Calculated properties

1. PtTe2F in C2/m: r2SCAN+rVV10 single-layer electron affinity 5.18 eV, layer height h from lowest to highest nucleus 5.66 Å, interlayer distance in the bulk crystal 6.38 Å, minimum interlayer atom–atom distance 2.97 Å
2. Gd2SiI2 in P-3m1: r2SCAN+rVV10 single-layer electron affinity 4.54 eV, layer height h from lowest to highest nucleus 7.20 Å, relaxation strain of the exfoliated layer 0.0 %, interlayer distance in the bulk crystal 10.66 Å, minimum interlayer atom–atom distance 4.24 Å
3. cadmium iodide (CdI2) in P-3m1: r2SCAN+rVV10 single-layer electron affinity 3.73 eV, layer height h from lowest to highest nucleus 3.44 Å, relaxation strain of the exfoliated layer 0.0 %, interlayer distance in the bulk crystal 6.89 Å, minimum interlayer atom–atom distance 4.24 Å
4. NaSbAt4 in C2/m: r2SCAN+rVV10 single-layer electron affinity 4.41 eV, layer height h from lowest to highest nucleus 3.74 Å, relaxation strain of the exfoliated layer 0.0 %, interlayer distance in the bulk crystal 7.06 Å, minimum interlayer atom–atom distance 4.21 Å
5. ZrHf3S8 in R-3m: r2SCAN+rVV10 single-layer electron affinity 5.17 eV, layer height h from lowest to highest nucleus 2.88 Å, relaxation strain of the exfoliated layer 0.0 %, interlayer distance in the bulk crystal 6.00 Å, minimum interlayer atom–atom distance 3.76 Å
6. NaZn2(SO3)2(OH)·H2O in P-1: r2SCAN+rVV10 single-layer electron affinity 0.86 eV, layer height h from lowest to highest nucleus 7.45 Å, interlayer distance in the bulk crystal 6.66 Å, minimum interlayer atom–atom distance 1.75 Å
7. ReSeS in P-1: r2SCAN+rVV10 single-layer electron affinity 4.39 eV, layer height h from lowest to highest nucleus 3.48 Å, relaxation strain of the exfoliated layer 0.0 %, interlayer distance in the bulk crystal 6.25 Å, minimum interlayer atom–atom distance 3.54 Å
8. SrMgSbBr in R-3m: r2SCAN+rVV10 single-layer electron affinity 3.20 eV, layer height h from lowest to highest nucleus 10.87 Å, relaxation strain of the exfoliated layer -1.1 %, interlayer distance in the bulk crystal 13.18 Å, minimum interlayer atom–atom distance 3.72 Å
9. HfPoSe4 in P2/m: r2SCAN+rVV10 single-layer electron affinity 4.47 eV, layer height h from lowest to highest nucleus 3.25 Å, relaxation strain of the exfoliated layer 0.0 %, interlayer distance in the bulk crystal 6.20 Å, minimum interlayer atom–atom distance 3.69 Å
10. bismuth oxychloride (BiOCl) in P4/nmm: r2SCAN+rVV10 single-layer electron affinity 4.52 eV, layer height h from lowest to highest nucleus 5.31 Å, relaxation strain of the exfoliated layer -0.9 %, interlayer distance in the bulk crystal 7.38 Å, minimum interlayer atom–atom distance 3.52 Å
11. indium monotelluride (InTe) in R-3m: r2SCAN+rVV10 single-layer electron affinity 3.75 eV, layer height h from lowest to highest nucleus 5.54 Å, relaxation strain of the exfoliated layer -0.2 %, interlayer distance in the bulk crystal 8.90 Å, minimum interlayer atom–atom distance 4.19 Å
12. tantalum trisulfide (TaS3) in P21/m: r2SCAN+rVV10 single-layer electron affinity 5.66 eV, layer height h from lowest to highest nucleus 6.55 Å, interlayer distance in the bulk crystal 7.76 Å, minimum interlayer atom–atom distance 3.38 Å
13. strontium astatide (SrAt2) in P-3m1: r2SCAN+rVV10 single-layer electron affinity 2.42 eV, layer height h from lowest to highest nucleus 3.85 Å, relaxation strain of the exfoliated layer 0.0 %, interlayer distance in the bulk crystal 7.24 Å, minimum interlayer atom–atom distance 4.37 Å
14. Au2BaF12 in P-4m2: r2SCAN+rVV10 single-layer electron affinity 7.74 eV, layer height h from lowest to highest nucleus 7.88 Å, relaxation strain of the exfoliated layer -7.2 %, interlayer distance in the bulk crystal 6.51 Å, minimum interlayer atom–atom distance 2.69 Å
15. C26H26Cu2N8O8 in P-1: r2SCAN+rVV10 single-layer electron affinity 3.08 eV, layer height h from lowest to highest nucleus 8.37 Å, interlayer distance in the bulk crystal 6.16 Å, minimum interlayer atom–atom distance 2.16 Å
16. ZrTeS2 in P21/m: r2SCAN+rVV10 single-layer electron affinity 4.64 eV, layer height h from lowest to highest nucleus 6.71 Å, interlayer distance in the bulk crystal 9.62 Å, minimum interlayer atom–atom distance 4.01 Å
17. Re2O7 in P212121: r2SCAN+rVV10 single-layer electron affinity 6.05 eV, layer height h from lowest to highest nucleus 6.94 Å, interlayer distance in the bulk crystal 7.51 Å, minimum interlayer atom–atom distance 2.83 Å
18. boron monoselenide (BSe) in Fmm2: r2SCAN+rVV10 single-layer electron affinity 2.92 eV, layer height h from lowest to highest nucleus 3.58 Å, interlayer distance in the bulk crystal 7.26 Å, minimum interlayer atom–atom distance 4.02 Å
19. Pd(SO4)2·2H2O in P21/c: r2SCAN+rVV10 single-layer electron affinity 6.85 eV, layer height h from lowest to highest nucleus 4.74 Å, interlayer distance in the bulk crystal 6.59 Å, minimum interlayer atom–atom distance 1.64 Å
20. SrCI in C2/m: r2SCAN+rVV10 single-layer electron affinity 3.92 eV, layer height h from lowest to highest nucleus 6.91 Å, interlayer distance in the bulk crystal 10.23 Å, minimum interlayer atom–atom distance 4.25 Å
21. CdHgTe2 in Pbcn: r2SCAN+rVV10 single-layer electron affinity 3.96 eV, layer height h from lowest to highest nucleus 3.76 Å, interlayer distance in the bulk crystal 6.49 Å, minimum interlayer atom–atom distance 3.56 Å
22. NaSnHPO4F in Pnma: r2SCAN+rVV10 single-layer electron affinity 1.25 eV, layer height h from lowest to highest nucleus 8.96 Å, interlayer distance in the bulk crystal 9.28 Å, minimum interlayer atom–atom distance 1.77 Å
23. UIn2I4Cl2 in C2/m: r2SCAN+rVV10 single-layer electron affinity 4.60 eV, M_tot (monolayer) 2 μB per formula unit, layer height h from lowest to highest nucleus 3.78 Å, interlayer distance in the bulk crystal 6.32 Å, minimum interlayer atom–atom distance 3.44 Å
24. Nb2VSe6 in P-1: r2SCAN+rVV10 single-layer electron affinity 5.28 eV, layer height h from lowest to highest nucleus 3.32 Å, interlayer distance in the bulk crystal 6.37 Å, minimum interlayer atom–atom distance 3.76 Å